{"compound": "Rb4Hf3S14", "space_group": "C2/c, No. 15", "method": "r2SCAN + spin-orbit coupling", "valence spin splitting [meV]": 0.00, "valence spin splitting coefficient α [eV Å]": 0.00, "conduction spin splitting [meV]": 0.00, "conduction spin splitting coefficient α [eV Å]": 0.00}
{"compound": "ZrVO4F", "space_group": "C2/m, No. 12", "method": "r2SCAN shifted to the HSE06 gap", "refractive index at 589 nm (along b)": 1.99, "refractive index at 589 nm (at 4° from a)": 2.09, "refractive index at 589 nm (nearly perpendicular to the ab plane)": 2.15}
{"compound": "C16H14N2S3", "space_group": "P-1, No. 2", "method": "r2SCAN+rVV10", "electron density of states mass [m_e]": 6.3, "effective density of conduction states at 300 K [per cm³]": 4e+20, "distance to the next conduction band [eV]": 0.00, "hole mass [m_e]": 12, "hole density of states mass [m_e]": 10, "effective density of valence states at 300 K [per cm³]": 8.1e+20}
{"compound": "Ba6NiIn2", "space_group": "P21/c, No. 14", "method": "r2SCAN", "magnetisation [T]": 0.056, "spin polarisation at Fermi level [%]": -92}